Computed values

Crystal	System	Method	Remark	Result
the reaction AlH2(acac)* → AlH(acac)* + H* on Pt(111)	acac: acetylacetonate	harmonic transition-state theory on optB88-vdW//rev-vdW-DF2	the same calculation in rev-vdW-DF2 missed its lab check on barriers; the saddle is mainly another motion than the bond's breaking	log10 k$_f$(200 °C) in s⁻¹ 11.6; log10 k$_f$(300 °C) in s⁻¹ 11.7; log10 k$_f$(400 °C) in s⁻¹ 11.8; log10 of the probability of reaction per surface impingement from the gas at 300 °C -4.0
reaction Ru(EtCp)(dmpd)* → Ru(dmpd)* + (EtCp)* on Ru(10-11)	dmpd: 2,4-dimethylpentadienyl	harmonic transition-state theory on optB88-vdW//rev-vdW-DF2	the same calculation in rev-vdW-DF2 missed its lab check on barriers; a lower path, on which other bonds change too, may exist; DFT didn't follow the whole path	log10 k$_f$(200 °C) in s⁻¹ 0.3; log10 k$_f$(300 °C) in s⁻¹ 2.6; log10 k$_f$(400 °C) in s⁻¹ 4.3; log10 of the reverse rate constant in s⁻¹ at 300 °C, per site at unit coverages -25.9; log10 of the probability of reaction per surface impingement from the gas at 300 °C -0.1
the reaction HI* + O* → OH* + I* on Si-terminated HfSi(210) (axes b < c < a)	-	harmonic transition-state theory on optB88-vdW//rev-vdW-DF2	the same calculation in rev-vdW-DF2 missed its lab check on barriers	log₁₀(k$_1$/s⁻¹), forward step, per site with θ = 1 for each adsorbed reactant, T = 200 °C 9.8; log₁₀(k$_1$/s⁻¹), forward step, per site with θ = 1 for each adsorbed reactant, T = 300 °C 10.3; log₁₀(k$_1$/s⁻¹), forward step, per site with θ = 1 for each adsorbed reactant, T = 400 °C 10.7; log10 of the reverse rate constant in s⁻¹ at 300 °C, per site at unit coverages 4.7
the reaction RhCl(PF3)2* → Rh(PF3)2* + Cl* on Rh(211) precovered with 7.9 O per nm²	1.78 nm² cell	harmonic transition-state theory on optB88-vdW//rev-vdW-DF2	the same calculation in rev-vdW-DF2 missed its lab check on clean surfaces' barriers; the surface itself rearranges; the layer rearranges into a higher form than its reference, and a lower one may exist; it may split as it lands; the barrier may be far too high, as the path may not begin at the reactant's lowest pose; the saddle has no imaginary mode on a rigid slab; may be too fast, as any rise to the separated fragments isn't counted	log10 k$_f$(200 °C) in s⁻¹ 6.4; log10 k$_f$(300 °C) in s⁻¹ 7.5; log10 k$_f$(400 °C) in s⁻¹ 8.3
Al(CH$_3$)$_2$ClF* → Al(CH$_3$)ClF* + CH$_3$* on Al/Ru-terminated RuAl(110)	-	harmonic transition-state theory on RPBE//rev-vdW-DF2	an adsorbate has partly split; the barrier may be too low, as DFT didn't follow the whole path	log10 k$_f$(200 °C) in s⁻¹ 11.6; log10 k$_f$(300 °C) in s⁻¹ 11.9; log10 k$_f$(400 °C) in s⁻¹ 12.1
bond scission of adsorbed NHNH that gives NHN* and H* on iridium (100)	-	harmonic transition-state theory on r2SCAN+rVV10//rev-vdW-DF2	the same calculation in rev-vdW-DF2 missed its lab check on barriers	log10 k$_f$(200 °C) in s⁻¹ 2.3; log10 k$_f$(300 °C) in s⁻¹ 4.3; log10 k$_f$(400 °C) in s⁻¹ 5.6; log10 of the reverse rate constant in s⁻¹ at 300 °C, per site at unit coverages 3.4; log10 of the probability of reaction per surface impingement from the gas at 300 °C 0.0
reaction ZrCp2Cl2* + SiH3* → ZrCp2Cl* + SiH3Cl* on Si-terminated ZrSi2(021) (axes c < a < b)	-	harmonic transition-state theory on optB88-vdW//rev-vdW-DF2	the same calculation in rev-vdW-DF2 missed its lab check on barriers; the barrier may be far too high, as the path may not begin at the reactant's lowest pose	log₁₀(k$_1$/s⁻¹), forward step, per site with θ = 1 for each adsorbed reactant, T = 200 °C -4.7; log₁₀(k$_1$/s⁻¹), forward step, per site with θ = 1 for each adsorbed reactant, T = 300 °C -1.7; log₁₀(k$_1$/s⁻¹), forward step, per site with θ = 1 for each adsorbed reactant, T = 400 °C 0.4; log10 of the reverse rate constant in s⁻¹ at 300 °C, per site at unit coverages 8.2
dissociation of adsorbed Al(N(CH$_3$)$_2$)(CH$_3$)$_2$ into adsorbed Al(CH$_3$)$_2$ and adsorbed N(CH$_3$)$_2$ on Al-terminated D023-ZrAl$_3$(110)	-	harmonic transition-state theory on rev-vdW-DF2	this method missed its lab check on barriers	log10 k$_f$(200 °C) in s⁻¹ 3.6; log10 k$_f$(300 °C) in s⁻¹ 5.4; log10 k$_f$(400 °C) in s⁻¹ 6.6; log10 of the reverse rate constant in s⁻¹ at 300 °C, per site at unit coverages 3.5; log10 of the probability of reaction per surface impingement from the gas at 300 °C 0.0
reaction Al(CH$_3$)$_2$Cl* → Al(CH$_3$)$_2$* + Cl* on Al/Sc-terminated Al$_3$Sc(111) precovered with 3.0 (Cp) per nm²	simulation cell of 2.03 nm² in the surface plane	harmonic transition-state theory on optB88-vdW//rev-vdW-DF2	the same calculation in rev-vdW-DF2 missed its lab check on clean surfaces' barriers; the surface itself rearranges; the saddle has no imaginary mode on a rigid slab; may include a further rebuilding of the surface; may be too fast, as any rise to the separated fragments isn't counted	log10 k$_f$(200 °C) in s⁻¹ 8.5; log10 k$_f$(300 °C) in s⁻¹ 9.2; log10 k$_f$(400 °C) in s⁻¹ 9.7
SiH$_2$Cl$_2$* → SiHCl$_2$* + H* on the Si-terminated NbSi$_2$(10$\bar{1}$2) surface with 3.9 N(CH$_3$)$_2$/nm² preadsorbed	simulation cell of 1.53 nm² in the surface plane	harmonic transition-state theory on RPBE//rev-vdW-DF2	an adsorbed state may be short-lived; it may split as it lands; the surface itself rearranges; the layer rearranges into a higher form than its reference, and a lower one may exist; getting through the layer probably has a higher barrier; the reactant is unbound in this method, so this means little	log10 k$_f$(200 °C) in s⁻¹ 1.3; log10 k$_f$(300 °C) in s⁻¹ 3.0; log10 k$_f$(400 °C) in s⁻¹ 4.3
the reaction Ti(N(CH3)2)3* → Ti(N(CH3)2)2* + N(CH3)2* on Si/Ti-terminated C54-TiSi2(131) (axes a < b < c)	-	harmonic transition-state theory on RPBE//rev-vdW-DF2	-	log10 k$_f$(200 °C) in s⁻¹ 1.3; log10 k$_f$(300 °C) in s⁻¹ 3.3; log10 k$_f$(400 °C) in s⁻¹ 4.7; log10 of the reverse rate constant in s⁻¹ at 300 °C, per site at unit coverages -1.4
the reaction Co(iPr-amd)2* → Co(CH3CH(CH3)NC(CH2)NCH(CH3)CH3)(iPr-amd)* + H* on Si-terminated CoSi2(111) precovered with 4.0 I per nm²	1.49 nm² cell, iPr-amd: N,N'-diisopropylacetamidinate	harmonic transition-state theory on optB88-vdW//rev-vdW-DF2	the same calculation in rev-vdW-DF2 missed its lab check on clean surfaces' barriers; may be too fast, as any rise to the separated fragments isn't counted	log10 k$_f$(200 °C) in s⁻¹ -4.7; log10 k$_f$(300 °C) in s⁻¹ -1.9; log10 k$_f$(400 °C) in s⁻¹ 0.2